According to r²SCAN, tetragonal Hf16Zr8Ge7RuO64 (P-42m) has a net magnetization of 0.0 Bohr magnetons per atom. At the r²SCAN level, the (101) facet of orthorhombic V3Co2B4 (Immm) shows a WF of 4.8 eV. At the r²SCAN level, monoclinic KIr2O4 (P2_1/m) shows a bulk modulus B of 84 GPa. At the r²SCAN level, tetragonal NbSiAs (P4/nmm) shows a mass density of 6.69 g/cc, an E_compound − E_competing phases of -73 meV/atom, a cohesive energy E_c of 5.30 eV atom⁻¹ and a DOS at E_F of 0.17 per eV per atom. At the r²SCAN level, the (102) facet of orthorhombic Rb2HgH4 (Pnma) shows a surface energy per unit area of 0.2 J/m^2. According to r²SCAN, tetragonal CaIr2Si2 (P4/nmm) has a volume of 17 Å^3/atom. At the r²SCAN+U level, orthorhombic CoSc2O4 (Pnma) shows a ΔH_f of -3.0 eV atom⁻¹. According to r²SCAN, rock-salt YO has a ΔH_f of -3.0 eV atom⁻¹.